Calculated properties

compound & symmetry & case & theory & magnetization M [Bohr magnetons per atom] \\
\hline
MnZnO$_2$ & P$\bar{4}$m2 & - & r²SCAN & 1.25 \\
Hf4Fe & I4/m & at 6 GPa & AM05 & 0.03 \\